Simulation summary

We ran B3LYP-D4/C-PCM on the second intermediate in the aqueous cleavage of the Ti-N bond of Ti(OOH)(OH)2-NHTi(OH)3 (a cluster model of titanium nitride in peroxide) by HO2⁻ (keeping its O-O bond) (3 further explicit waters, etchant at 1 mol/L, a path on which the metal first binds the new group; at this point: with the bond whole and a new group other than water on the metal) and found that its length of the Ti–N bond to the leaving group is 2.086 Å. We ran ωB97X-D3(BJ) on the transition state of the gas-phase ligand exchange Ti(N(CH3)2)4 + BH3 → TiH(N(CH3)2)3 + BH2N(CH3)2 (singlet path, step 2 of 2) and found that its Ti–N separation for the bond that undergoes scission in the reaction is 3.67 Å, its MBO of the Ti–N bond that breaks in the reaction is 0.02, its B–H separation for the bond that undergoes scission in the reaction is 1.76 Å, its MBO of the B–H bond that breaks in the reaction is 0.27, its Ti-H bond distance (bond that forms during the reaction) is 1.74 Å and its Mayer bond order for the titanium–hydrogen bond established in the course of the reaction is 0.72.